| formula | case | functional | remark | maximum zone-center phonon frequency (no LO-TO splitting) [1/cm] |
|---|---|---|---|---|
| A15 V3As | +1.5% biaxial strain in the (110) plane | DFT (PBEsol) | without LO-TO splitting | 298 |